Simulation summary

A hydroxyl's O at interstitial H (charge +1) in a-GaZnO (Ga:Zn = 1:1) was studied in LAK ΔSCF on r²SCAN geometries (remark: a learned potential made the glass; some sites include a lasting rearrangement of the glass), where its scatter (1σ) of the core-level O 1s binding-energy shift (over 32 sites) equals 0.35 eV.
Within LC-ωPBE, a near-interface Ga dangling bond with three N back-bonds at Al<sub>2</sub>O<sub>3</sub>/Al<sub>0.25</sub>Ga<sub>0.75</sub>N(0001) (0.9 Å into the Al0.25Ga0.75N from interface 1, the Ga face, (0001), of Al0.25Ga0.75N against Al2O3, total charge 0, reaction: Ga• + HF → Ga-F + H) (remark: one path at one site in one model; not checked against measurements) is found to have a reaction energy from separated reactants to separated products of 0.23 eV.
thermal ABC-type ALD of CoSi<sub>2</sub> (A = Co<sub>2</sub>(CO)<sub>8</sub>, B = SiCl<sub>4</sub>, C = H<sub>2</sub>) on Si-terminated CoSi<sub>2</sub>(111) (doses: 10 Pa for 2 s then 100 Pa for 10 s then 100 Pa for 10 s, with 5 s purges) was studied in a mean-field microkinetic model on RPBE//rev-vdW-DF2 (worse than guessing on published processes) (remark: this model missed its lab check; growth from the precursor alone may be false; the model has no sink for the precursor's carbon, so any that stays limits growth; unlimited, CVD-like growth from an endless supply of gas, off the film's composition), where its net Co growth per cycle (300 °C) equals 1.9 atoms/nm² and its net Co growth per cycle (400 °C) equals 15 atoms/nm².
Within rev-vdW-DF2, the reaction HI* → H* + I* on Ru(0001) precovered with 1.9 (MeCp) per nm² (1.59 nm² cell) is found to have a I-H distance in the transition state (breaking bond) of 1.81 Å, a magnitude of the transition state's imaginary frequency (rigid slab) of 461 cm-1, a net Bader charge on the adsorbate in the transition state of -0.05 e and a zero-point correction to the forward barrier of -0.02 eV.
I hopping between interstitial positions in hexagonal TaN [P-62m] (at the energy minimum I displaces one N atom and sits on its lattice site) was studied in r2SCAN (remark: not checked against measurements; the small cell strains the interstitial, raising its energy; the small cell strains the saddle, raising its energy; a lower path may have been missed), where its migration barrier for diffusion along [001] (without zero-point energy) equals 3.96 eV and its migration barrier for diffusion along [001] (with zero-point energy) equals 3.94 eV.
A Cl atom (bonded to Si; Cl-Si 2.03 Å; one of 2 alike) of intact adsorbed Si2Cl6 on clean monoclinic HfO<sub>2</sub>(001) slab (adsorbed at an areal density of 0.95/nm²) was studied in r²SCAN+rVV10 (remark: the surface is metastable, as it has a lower form; at best metastable, as a reacted form is lower), where its height above the adsorbate-free surface's top heavy atom equals 4.3 Å.
Within r²SCAN on r²SCAN+rVV10 geometries, a vacuum-separated Hf<sub>0.5</sub>Zr<sub>0.5</sub>O<sub>2</sub> (100) slab containing 6 cation planes and constructed from the non-centrosymmetric orthorhombic structure (space group Pca2_1) (c as polar axis, alternating Hf and Zr planes, 1×2 cell, no passivation, 1 Ba for Hf with 1 O vacancy per cell of 51 Å², dopants in the top cation layer at the face lower in vacuum level before doping) (remark: not checked against measurements) is found to have a solution energy (taking up rock-salt BaO and giving off monoclinic HfO2) of -1.196 eV per Ba and a change on doping in the vacuum-level step (face with the higher vacuum level before doping minus face with the lower vacuum level before doping) of 1.86 eV.
Within r2SCAN, interstitial N paired with V substituting for Cu in cubic Cu [Fm-3m] (supercell, N<sub>sites</sub> = 108) (remark: not checked against measurements) is found to have a binding energy (of the most stable configuration found, positive if they attract) of 1.420 eV.
N at the Se position in cubic ordered Mg<sub>0.125</sub>Zn<sub>0.875</sub>Se [F-43m] (ordered alloy, 16e site, 3Zn+1Mg neighbours, mean bond 2.47 Å, μ<sub>i</sub> set to the pure elemental phases) was studied in r²SCAN with HSE06 band edges (remark: not checked against measurements), where its formation energy with Fermi level in mid gap equals 2.32 eV and its most stable charge with Fermi level in mid gap equals -1 e.
Within PBEsol, the band of the O-C stretch of CH3 bonded to O (the higher in wavenumber of 2 such; 2 modes per cell) at the reacting site after the step Hf-O-H* + Ti(OMe)4 → Hf-O-Ti(OMe)3* + MeOH (earlier: HfCl4 binds at O-H and loses Cl as HCl, then H2O replaces the grafted group's Cl with OH, releasing HCl (three times)) on alpha-cristobalite SiO<sub>2</sub> (101) surface carrying 4.9 × 10¹⁴ single silanols/cm² (1.6 nm² supercell) (remark: such values missed their lab check in r2SCAN+rVV10; the product may have lower forms) is found to have a harmonic wavenumber (intensity-weighted mean) of 1170 cm-1.
Within ωB97M-V/C-PCM//B3LYP-D4, aqueous germanium–germanium bond oxidation in the Ge(GeH<sub>3</sub>)(OH)<sub>2</sub>–GeH<sub>3</sub> cluster model of Ge with peracetic acid as the oxidant (3 additional explicit water molecules, 1 M etchant, stepwise oxidation) (remark: this method missed its lab check; probably too high, as this functional overestimates saddles with a long O-O bond) is found to have a Gibbs energy of the second transition state relative to the separated reactants (2 Ge-O bonds form, Ge-Ge breaks and O-O breaks, 25 °C) of 110.1 kJ/mol.
Mn on Ga's site in ZnInGaO4 [R3m] (ordered model, neutral, 4 unpaired electrons, averaged over directions) was studied in PBEsol (partly with r²SCAN force constants) + T-matrix and Boltzmann transport (remark: the same calculation in r2SCAN missed its lab check; leaves out scattering by the defect's spin or reorientation; the real, disordered material conducts heat much less well), where its threshold defect concentration (lowering the lattice thermal conductivity at 300 K by 10%) equals 4.2e+20 cm⁻³.
Within RPBE//rev-vdW-DF2, the reaction IrO(EtCp)* → Ir(EtCp)* + O* on Ir(100) (remark: an adsorbate's ring lies on the surface, and has nearly left its metal) is found to have an activation barrier from the adsorbed reactant of 0.81 eV.
Within DD-PBE0 on r²SCAN geometries, an Ni atom dissolved interstitially in amorphous Ga<sub>2</sub>O<sub>3</sub> (averaged over the lowest-energy site in each cell) (remark: not checked against measurements; a learned potential made the glass) is found to have a transition level above valence band (+3/+2) of 0.84 eV.
Within HSE06 on r²SCAN geometries, an O atom (bonded to 3 Ga at 1.82 to 2.13 Å) in amorphous Ga2O3 (defect-free, quenched sample 8) (remark: such values missed their lab check; a learned potential made the glass) is found to have a quadrupole coupling C_Q of ¹⁷O of 6.33 MHz.
A vacancy–P defect pair (Va<sub>Si</sub>–P<sub>Si</sub>) in 4H-SiC (hexagonal and quasi-cubic Si sites, net spin 3 μB at charge 0 and 2 μB at charge -1, metastable configuration at charge -1) was studied in HSE06 + one-dimensional multiphonon theory (remark: the spin is unsure; from an extrapolated curve; other routes probably dominate; such values missed their lab check badly, and real capture can be far faster), where its direct multiphonon capture cross-section at 300 K (electron capture at charge 0) equals 4.8e-21 cm², its direct multiphonon capture cross-section at 150 K (electron capture at charge 0) equals 4.3e-21 cm², its direct multiphonon capture cross-section at 450 K (electron capture at charge 0) equals 8.3e-21 cm², its direct multiphonon capture coefficient at 300 K (electron capture at charge 0) equals 9.4e-14 cm³/s and its activation energy of the capture cross-section near 300 K (electron capture at charge 0) equals 0.02 eV.
Within PBEsol on r²SCAN+rVV10 geometries, Bi–K co-substituted SrZrO<sub>3</sub> perovskite, 1 Bi + 1 K on Sr sites in a 8-f.u. cell (lowest-energy configuration found, zero stress, space group P1, pseudocubic axes with a ≤ b ≤ c) (remark: this method missed its lab check; functionals give different space groups) is found to have an optical permittivity along a of 4.86, an optical permittivity along b of 4.81 and an optical permittivity along c of 4.85.
additional I adatom on Al/Sc-terminated Al<sub>3</sub>Sc(111) already covered with 6.0 I per nm² (1.16 nm² surface supercell) was studied in rev-vdW-DF2, where its shortest bond from adsorbate I to surface Al equals 2.81 Å and its shortest bond from adsorbate I to surface Sc equals 2.98 Å.
Within r²SCAN ΔSCF, an In atom (neighbours O at 2.10, 2.12, 2.15, 2.29 and 2.58 Å; H at 1.99 Å; nearest metal In at 3.25 Å; 1.99 Å from the defect) at interstitial H (charge -1; as H on metal; nearest metals In at 2.0 Å, In at 2.1 Å, In at 2.8 Å, In at 3.0 Å and Zn at 3.0 Å) in a-InZnO (In:Zn = 2:1) (remark: not checked against measurements; a learned potential made the glass; usually not the lowest form at this charge; includes a lasting rearrangement of the glass; without the cell's charged background, about 0.2 eV higher per unit of positive charge) is found to have a core-level In 3d binding-energy shift (relative to its element's mean in the defect-free film) of -0.08 eV.
Within G0W0@ωB97X-D3(BJ)//ωB97X-D3(BJ), gaseous c-C5F8 (name: octafluorocyclopentene) (remark: not checked against measurements) is found to have a binding energy of occupied level 13 (counted from the highest, with levels of like energy grouped) of 20.5 eV, a binding energy of occupied level 14 (counted from the highest, with levels of like energy grouped) of 20.9 eV, a binding energy of occupied level 15 (counted from the highest, with levels of like energy grouped) of 21.4 eV, a binding energy of occupied level 16 (counted from the highest, with levels of like energy grouped) of 22.3 eV, a binding energy of occupied level 17 (counted from the highest, with levels of like energy grouped) of 22.7 eV and a binding energy of occupied level 18 (counted from the highest, with levels of like energy grouped) of 25.2 eV.
The recoil ejection of Al from the surface of F-modified Al(100) (0.8 F nm⁻² added to the bare surface) (Al kicked along the outward surface normal, bonded to the surface by 8 Al-Al and 1 Al-F bonds, 1.16 Å beneath the topmost atom, 1.27 nm² supercell, T = 0 K) was studied in r²SCAN+rVV10 on r²SCAN geometries (remark: the same calculation in r2SCAN missed its lab check on differences between elements' cohesive energies), where its frozen-atom removal energy (to take neutral Al far away with every atom frozen) equals 4.66 eV.
An O atom (bonded to 1 In and 2 Ga; 3.38 Å from the defect) at interstitial H (charge +1; as a hydroxyl; nearest metals Zn at 2.3 Å, Zn at 2.4 Å, Ga at 2.4 Å, Ga at 2.5 Å and In at 3.0 Å) in amorphous oxide with a metal composition of In:Ga:Zn = 2:3:1 was studied in r2SCAN (remark: not checked against measurements; a learned potential made the glass; without the cell's charged background, about 0.2 eV higher per unit of positive charge; with the core hole its sign may differ), where its initial-state O 1s binding-energy shift (relative to its element's mean in the defect-free film) equals 0.56 eV and its initial-state O 1s binding-energy shift (relative to the same atom without the defect) equals 0.29 eV.
Pt at the N position in cubic WN [Pm-3m] (rich limits from the elemental reference phases or the onset of spontaneous vacancy formation, neglecting secondary compound phases) was studied in RPBE on r²SCAN geometries (remark: not checked against measurements), where its solution energy (W-rich, Pt from bulk Pt) equals 3.18 eV and its solution energy (N-rich, Pt from bulk Pt) equals 3.66 eV.
the reaction Ti(HCl)(NH2)CpCl* → Ti(NH2)CpCl* + HCl* on N/Ti-terminated TiN(100) was studied in harmonic transition-state theory on optB88-vdW//rev-vdW-DF2 (remark: the same calculation in rev-vdW-DF2 missed its lab check on barriers; close to its periodic image, so may depend on the cell's size; a reactant or product has no intact minimum), where its log10 of the forward rate constant in s⁻¹ (200 °C) equals 11.5, its log10 of the forward rate constant in s⁻¹ (300 °C) equals 11.8 and its log10 of the forward rate constant in s⁻¹ (400 °C) equals 12.0.